Crystal & Symmetry & Method & Result \\
\hline
Y3In3PaSe8 & R-3m & r2SCAN+rVV10 & mean atoms-in-molecules (AIM) charge on Y 1.94 e; mean atoms-in-molecules (AIM) charge on In 0.66 e; mean atoms-in-molecules (AIM) charge on Pa 2.08 e; mean atoms-in-molecules (AIM) charge on Se -1.23 e \\
Y3Si4 & Cmcm, No. 63 & DFT (r2SCAN) & mean atoms-in-molecules (AIM) charge on Y 1.56 e; mean atoms-in-molecules (AIM) charge on Si -1.17 e \\
Ga4Ni2La & Pnma, No. 62 & DFT (r2SCAN) & mean atoms-in-molecules (AIM) charge on La 1.48 e; mean atoms-in-molecules (AIM) charge on Ni -0.65 e; mean atoms-in-molecules (AIM) charge on Ga -0.04 e \\
K2HgBr4 & Pbam & r2SCAN+rVV10 & mean atoms-in-molecules (AIM) charge on K 0.84 e; mean atoms-in-molecules (AIM) charge on Hg 0.77 e; mean atoms-in-molecules (AIM) charge on Br -0.61 e \\